Computed values

crystal	space group	system	method	remark	result
(001) SnGa₂CdO₆ surface	C2/c, monoclinic	t_film = 11.1 Å	PBEsol	-	electron affinity 5.47 eV
WTiMo2Se8	Cm	Sb substituting for Se (site 4 of 8), 1 in 16	HSEsol	-	density of states within about 0.4 eV of the Fermi level 0.202 states/eV per atom
Sn₂Pd₄Ca₃	C2/m, monoclinic	substitutional Si impurity at the Sn site, sublattice concentration 1/8	r2SCAN	-	substitution energy 0.09 eV
BiSn₂In₉	P4/mmm, tetragonal	neutral C interstitial, pure-element reservoirs, 24-atom supercell	BEEF-vdW	doubtful: it includes the strain energy of another functional's geometry	formation energy 3.53 eV
Pd7AlGe2	I4/mmm	-	r2SCAN	-	density of states within about 0.4 eV of the Fermi level 0.289 states/eV per atom
hR24-WB3	R-3m	C substituting for B, 1 in 24	optB88-vdW	-	density of states within about 0.4 eV of the Fermi level 0.133 states/eV per atom
Co₆CaSb₄	P6̄m2, hexagonal	substitutional Ge impurity at the Sb site (9-fold site), sublattice concentration 1/12	PBEsol	doubtful	net spin moment of the cell 2.03 μB; largest spin moment on one atom 0.185 μB
(100) Ni₁₂Co₅Fe surface	Cmmm, orthorhombic	t_film = 10.4 Å	HSE12	doubtful: the cells may be in different spin or electronic states, so their differences needn't come from the stated change	net magnetic moment 1.35 μB per atom
Ga₃In₃Se₈	R3̄m, rhombohedral	-	HSE06	-	density of states within about 0.4 eV of the Fermi level 0.245 states/eV per atom
Cu₂Mg	P6₃/mmc, hexagonal	neutral missing Cu atom (site 1 of 2), supercell size: 36 atoms	HSE06	-	density of states within about 0.4 eV of the Fermi level 0.301 states/eV per atom
Y₆S₃Te₂Se₄	P1, triclinic	-	r2SCAN+D3(BJ)	doubtful	mean electron effective mass 0.71 electron masses
TaSn₂TiS₈	P2/m, monoclinic	atomically thin sheet, 2L	r2SCAN+D3(BJ)	doubtful	density of states within about 0.2 eV of the Fermi level 0.170 states/eV per atom
MoW₄Ta	P2₁/m, monoclinic	-	r2SCAN	-	lattice constant a 5.524 Å; lattice constant b 4.497 Å; lattice constant c 7.799 Å; density 17.35 g/cm³; mean distance to the nearest neighbour 2.729 Å; β of the conventional cell 90.02 °
CoFe₂	I4/mmm, tetragonal	substitutional Mn impurity at the Co site, sublattice concentration 1/9	PBEsol	doubtful	net spin moment of the cell 60.89 μB
Hf₃Si₂	P4/mbm, tetragonal	substitutional Pt impurity at the Si site, sublattice concentration 1/12	PBEsol	-	density of states within about 0.4 eV of the Fermi level 0.698 states/eV per atom
PdPt₂Sr₆	P3̄1m, trigonal	-	MACE-MPA-0 (machine-learned potential)	-	lowest optical phonon at the zone centre (negative if imaginary) 45.84 cm⁻¹